{"formula": "tetragonal Ba₂PbSnO₆ (barium lead tin oxide)", "sg": "I4/m, tetragonal", "case": "at 6 GPa", "xc": "HSE06@PBE", "calculated band gap Eg [eV]": 1.43}
{"formula": "BaSc2HfO6", "sg": "P4/mmm", "case": "on the lattice of BaAl2HfO6", "xc": "HSE", "calculated band gap Eg [eV]": 2.94}